FrTlF₃ in No. 225 by hybrid DFT (HSE06) → theoretical smallest direct band-gap energy Eg,dir 4.03 eV, theoretical SOC-corrected band gap 3.42 eV, theoretical min. direct gap (incl. SOC) 4.01 eV
KEuW2O8 in C2/c by hybrid DFT (HSE06) → theoretical smallest direct band-gap energy Eg,dir 3.50 eV
Mn2O(PO4) in C2/c by hybrid DFT (HSE06) → theoretical smallest direct band-gap energy Eg,dir 1.87 eV
CsZnSbSe₃ in No. 11 by r2SCAN+rVV10 → theoretical smallest direct band-gap energy Eg,dir 1.82 eV, theoretical SOC-corrected band gap 1.52 eV
TlZnAsO₄ in No. 4 by hybrid DFT (HSE06) → theoretical smallest direct band-gap energy Eg,dir 4.72 eV, theoretical SOC-corrected band gap 4.48 eV, theoretical min. direct gap (incl. SOC) 4.59 eV
TlUCl6 in C2/m by hybrid DFT (HSE06) → theoretical smallest direct band-gap energy Eg,dir 3.65 eV
Na2Zn2TeO6 in C2/m by DFT (r2SCAN) → theoretical smallest direct band-gap energy Eg,dir 2.78 eV, theoretical SOC-corrected band gap 2.69 eV
C₂H₄LiNaO₅ in No. 2 by hybrid DFT (HSE06) → theoretical smallest direct band-gap energy Eg,dir 6.58 eV, theoretical SOC-corrected band gap 6.53 eV
CaAg₂(CO₃)₂ in No. 148 by hybrid DFT (HSE06) → theoretical smallest direct band-gap energy Eg,dir 3.79 eV, theoretical SOC-corrected band gap 3.27 eV
C11H15NO in P-1 by hybrid DFT (HSE06) → theoretical smallest direct band-gap energy Eg,dir 5.22 eV, theoretical SOC-corrected band gap 5.02 eV
In₂Te₅ (diindium pentatelluride) in No. 87 by hybrid DFT (HSE06) → theoretical smallest direct band-gap energy Eg,dir 1.58 eV, theoretical SOC-corrected band gap 1.46 eV, theoretical min. direct gap (incl. SOC) 1.53 eV
C₁₈H₁₃Br₃N₂O in No. 2 by hybrid DFT (HSE06) → theoretical smallest direct band-gap energy Eg,dir 3.35 eV, theoretical SOC-corrected band gap 3.29 eV